DFT results

An F atom (in C5HF6O2; bonded to C; one of 6 alike) of reacted hexafluoroacetylacetone (enol) (split into C5HF6O2 (on Zr) and H (on O)) on (-111)-oriented monoclinic ZrO2 after surface hydroxylation (4.5 × 10¹⁴ OH/cm² in bridging sites) (adsorption density 0.75 nm⁻²) was studied in r2SCAN ΔSCF on r2SCAN+rVV10 geometries (remark: not checked against measurements; other products may be lower), where its core-level F 1s binding-energy shift relative to F bonded to C in gaseous Hhfac, a mean over 6 such atoms equals -1.20 eV, its initial-state part of the F 1s shift (relative to F bonded to C in gaseous Hhfac, a mean over 6 such atoms) equals -0.11 eV and its final-state (screening) part of the F 1s shift (relative to F bonded to C in gaseous Hhfac, a mean over 6 such atoms) equals -1.09 eV.
Within HSE06 ΔSCF on r2SCAN+rVV10 geometries, an F atom (bonded to Cl) of intact adsorbed ClF3 on hydroxylated wurtzite ZnO(0001), with 5.6 bridging OH per nm² (coverage 0.92 per nm²) (remark: not checked against measurements; the slab has an unscreened polarization field; partly dissociated, with a bond stretched by over 18%; at best metastable, as a reacted form is lower; a bond of the surface opens; less sure, as electrons probably drifted into a level that the hole pulls down) is found to have a F 1s BE relative to that of F bound to Cl in ClF3 vapor (1.71 Å from the adjacent heavy atom) of -3.73 eV.
An F atom (bonded to C; one of 2 alike) of intact adsorbed CHF3 on TaN(100) (cubic, clean, distorted) (adsorption density 0.65 nm⁻²) was studied in PBEsol ΔSCF on r2SCAN+rVV10 geometries (remark: not checked against measurements; the thin slab distorts; the surface is metastable, as it has a lower form; the slab is probably too thin, so it may be 0.4 eV off; the hole is probably overscreened in this small cell), where its F 1s binding energy shift relative to F bonded to C in gas-phase CHF3 (work function of the adsorbate-free surface added) equals -1.35 eV.
Within PBEsol ΔSCF on r2SCAN+rVV10 geometries, an F atom (bonded to B, and to Al of the surface; one of 2 alike) of intact adsorbed BF3 on clean (10-10)-oriented AlN surface (adsorption density 1.08 nm⁻²) (remark: not checked against measurements; at best metastable, as a reacted form is lower; a bond of the surface opens) is found to have a F 1s XPS chemical shift referenced to the F atom bonded to B in the free BF3 molecule of -2.78 eV.
Within PBEsol ΔSCF on r2SCAN+rVV10 geometries, an F atom (bonded to In of the surface) of reacted SF6 (split into F3S (with no bond to the surface), F (on In), F (on As) and F (on Ga)) on bare In0.5Ga0.5As(110) (coverage 0.69 per nm²) (remark: not checked against measurements; the alloy is an ordered stand-in; other products may be lower) is found to have a F 1s XPS chemical shift referenced to the F atom bonded to S in the free SF6 molecule of -5.63 eV.
Within HSE06 ΔSCF on r2SCAN+rVV10 geometries, an F atom (in C2H2F3O2; bonded to C; one of 3 alike) of reacted CF3COOH (turned into C2H2F3O2 (with H from the slab, on Si)) on H/Si(111) (1 ML, one H on each top Si) (adsorption density 0.87 nm⁻²) (remark: not checked against measurements; other products may be lower) is found to have a F 1s XPS chemical shift referenced to the F atom bonded to C in the free CF3COOH molecule of -1.80 eV.
Within r2SCAN ΔSCF on r2SCAN+rVV10 geometries, an F atom (bonded to Ga of the surface; F-surface Ga 1.76 Å) of reacted NF3 (split into FN (on As and Ga) and 2 × F (on Ga)) on clean (110)-oriented GaAs surface (adsorption density 0.74 nm⁻²) (remark: not checked against measurements; other products may be lower) is found to have a F 1s XPS chemical shift referenced to the F atom bonded to N in the free NF3 molecule of -6.32 eV, an initial-state contribution to the F 1s core-level shift relative to F bonded to N in gas-phase NF3 of -3.74 eV and a final-state contribution to the F 1s core-level shift relative to F bonded to N in gas-phase NF3 of -2.58 eV.
An F atom (bonded to Sn of the surface) of reacted MoF6 (split into F5Mo (on O and Sn) and F (on Sn)) on clean rutile SnO2(110) (adsorption density 0.78 nm⁻²) was studied in r2SCAN ΔSCF on r2SCAN+rVV10 geometries (remark: not checked against measurements; other products may be lower), where its F 1s XPS chemical shift referenced to the F atom bonded to Mo in the free MoF6 molecule equals -3.41 eV, its initial-state contribution to the F 1s core-level shift relative to F bonded to Mo in gas-phase MoF6 equals -2.60 eV and its final-state contribution to the F 1s core-level shift relative to F bonded to Mo in gas-phase MoF6 equals -0.81 eV.